model Mo native-oxide surface (amorphous MoO$_3$, 4.1 OH sites/nm²) with respect to amorphous SiO$_2$ (4.1 OH sites/nm²), initial uptake of bis(cyclopentadienyl)ruthenium with no inhibitor, precursor at 10 Pa; transition-state theory on optB88-vdW//r²SCAN+rVV10 (no better than guessing on published processes) (remark: r2SCAN+rVV10 missed its lab check on sticking probabilities; first steps on ideal surfaces, not a film's selectivity; one patch of a glass that a learned potential made; the slab has a lower form; this approach missed its lab check on selectivity; uptake on oxidised Mo is rough); log₁₀(r(oxidised Mo)/r(SiO$_2$)), T = 250 °C: 3.8; log₁₀(r(oxidised Mo)/r(SiO$_2$)), T = 350 °C: 2.6